DFT results

compound & space group & system & theory & cell parameter a [angstrom] & unit-cell parameter c [angstrom] & crystal density [g cm⁻³] & average distance from each atom to its closest neighbor [angstrom] & d$_{min}$(F–first shell) [angstrom] & first-shell F bond distance (max.) [angstrom] \\
\hline
tetragonal CsLiZnF$_4$ & P4/mmm, no. 123 & at 6 gigapascals & DFT-r2SCAN & 3.936 & 6.482 & 4.651 & 2.106 & 1.919 & 1.968 \\